{"compound": "reactant complex of the gas-phase reaction HfCpCl3 + SiH3NHSiH3 → Hf(N(SiH3)2)Cl3 + CpH", "system": "singlet; second reactant: a molecular model of an imide bridge; surface modeled: silicon nitride", "method": "ωB97X-D3(BJ)", "H-C bond distance (bond that forms during the reaction) [Å]": 3.23, "bond order (Mayer) of the H–C bond formed on going from reactants to products": 0.00}
{"compound": "transition state of the gas-phase protolysis CoCp(CO)2 + HCl → CoCl(CO)2 + CpH", "system": "singlet path", "method": "ωB97X-D3(BJ)", "bond-forming H···C distance [Å]": 1.26, "Mayer bond order of the forming H-C bond": 0.58}
{"compound": "product complex of the gas-phase protolysis MoCp(CO)2(NO) + N2H4 → Mo(NH2NH)(CO)2(NO) + CpH", "system": "singlet", "method": "ωB97X-D3(BJ)", "H-C bond distance (bond that forms during the reaction) [Å]": 1.10, "bond order (Mayer) of the H–C bond formed on going from reactants to products": 0.92}
{"compound": "reactant complex of the gas-phase reaction HfCpCl3 + B(OH)(OSiH3)2 → Hf(OB(OSiH3)2)Cl3 + CpH", "system": "singlet; second reactant: a molecular model of boron's hydroxyl; surface modeled: silica", "method": "ωB97X-D3(BJ)", "H-C bond distance (bond that forms during the reaction) [Å]": 3.65, "bond order (Mayer) of the H–C bond formed on going from reactants to products": 0.00}
{"compound": "reactant complex of the gas-phase protolysis MoH2Cp2 + CH3OH → MoH2(CH3O)Cp + CpH", "system": "singlet", "method": "ωB97X-D3(BJ)", "H-C bond distance (bond that forms during the reaction) [Å]": 2.64, "bond order (Mayer) of the H–C bond formed on going from reactants to products": 0.00}
{"compound": "the transition state of the gas-phase reaction Hf(MeCp)2(CH3)2 + SiH3NHSiH3 → Hf(N(SiH3)2)(MeCp)(CH3)2 + MeCpH", "system": "singlet path; second reactant: a molecular model of an imide bridge; surface modeled: silicon nitride; MeCpH: 1-methylcyclopentadiene", "method": "ωB97X-D3(BJ)", "bond-forming H···C distance [Å]": 1.35, "Mayer bond order of the forming H-C bond": 0.55}
{"compound": "the transition state of the gas-phase reaction Ru(cyclo[CHCHCHCHN])(EtCp) + Si(OH)4 → Ru(cyclo[CHCHCHCHN])(OSi(OH)3) + EtCpH", "system": "singlet path; second reactant: a molecular model of a silanol, in a model with no Si-H; surface modeled: silica; EtCpH: 1-ethylcyclopentadiene", "method": "ωB97X-D3(BJ)", "bond-forming H···C distance [Å]": 1.32, "Mayer bond order of the forming H-C bond": 0.57}
{"compound": "transition state of the gas-phase protolysis Ni(CH2CHCH2)Cp + N2H4 → Ni(NH2NH)Cp + CH3CHCH2", "system": "singlet path", "method": "ωB97X-D3(BJ)", "bond-forming H···C distance [Å]": 1.33, "Mayer bond order of the forming H-C bond": 0.61}
{"compound": "the reactant complex of the gas-phase reaction Ru(C2H5)Cp(CO)2 + Si(OH)(NH2)3 → Ru(OSi(NH2)3)(C2H5)(CO)2 + CpH", "system": "singlet; second reactant: a molecular model of a silanol on nitride; surface modeled: silicon nitride", "method": "ωB97X-D3(BJ)", "H-C bond distance (bond that forms during the reaction) [Å]": 2.67, "bond order (Mayer) of the H–C bond formed on going from reactants to products": 0.00}
{"compound": "product complex of the gas-phase protolysis Mo(CH2CHCH2)Cp(CO)2 + CH3OH → Mo(CH2CHCH2)(CH3O)(CO)2 + CpH", "system": "singlet", "method": "ωB97X-D3(BJ)", "H-C bond distance (bond that forms during the reaction) [Å]": 1.10, "bond order (Mayer) of the H–C bond formed on going from reactants to products": 0.92}
{"compound": "the reactant complex of the gas-phase reaction Al(CH3CH(CH3)O)(CH3)2 + SiH(OSiH3)3 → Al(Si(OSiH3)3)(CH3CH(CH3)O)(CH3) + CH4", "system": "singlet; second reactant: a molecular model of a hydride; surface modeled: silica", "method": "ωB97X-D3(BJ)", "H-C bond distance (bond that forms during the reaction) [Å]": 3.64, "bond order (Mayer) of the H–C bond formed on going from reactants to products": 0.00}
{"compound": "transition state of the gas-phase protolysis Pt(MeCp)(CH3)3 + HI → Pt(CH3)3I + MeCpH", "system": "singlet path; MeCpH: 1-methylcyclopentadiene", "method": "ωB97X-D3(BJ)", "bond-forming H···C distance [Å]": 1.33, "Mayer bond order of the forming H-C bond": 0.44}